Simulation summary

At the r2SCAN level, Hf4Sb2H (I4mm) shows a net moment of 0.00 μB/atom. According to HSE06, Ca$_3$Bi$_6$Te$_2$Cl$_8$ (C2/m) has a calculated band gap of 1.53 eV. At the PBE level, LaCrOSe$_2$ (Pnma) shows a largest atomic moment of 2.41 μB, a magnetisation of 0.36 T and a lead of parallel spins over the best other order of 2 meV per magnetic atom. At the r2SCAN+D4 level, NH$_4$SF$_3$ (C2/m) shows a net moment of 0.00 μB/atom. At the r2SCAN level, FrFeSn2O6 (P-1) shows a volume of 18.7 Å³/atom. At the r2SCAN level, KNdO$_2$ (R$\bar{3}$m) shows a density of 5.04 g/cm³ and an energy above competing phases of -122 meV/atom. When it is measured, the density is 5.16 g/cm³ (α-NaFeO2 type, X-ray density). At the r2SCAN level, TiV$_3$C$_4$ (Pm$\bar{3}$m) shows a volume of 9.2 Å³/atom. According to a learned potential, harmonic, on a structure that the potential relaxed and DFT didn't, Bi2TeO6 (P21/c) has a lowest optical phonon at Γ (negative if imaginary) by a learned potential of 34 cm⁻¹, a highest phonon at Γ without the LO shift by a learned potential of 831 cm⁻¹, a lowest phonon among the waves that double the cell (negative if imaginary) by a learned potential of 20 cm⁻¹, a most imaginary phonon (negative, or 0 if there is none) by a learned potential of 0 cm⁻¹, a top of the phonon spectrum by a learned potential of 831 cm⁻¹ and a mean phonon frequency by a learned potential of 336 cm⁻¹.